Formula & Case & Method & Remark & Transition level above valence band of amorphous InGaZnO4 (+3/+2) [eV] \\
\hline
V_O with added S near the a-SiO2/a-InGaZnO4 interface & 3.3 Å into the a-InGaZnO4 from interface 1 & DFT-HSE06 & one site in one model; a metastable level; includes a wider rearrangement of the stack; an unsure charge correction; its depth differs with its charge; this method missed its lab check & 1.40 \\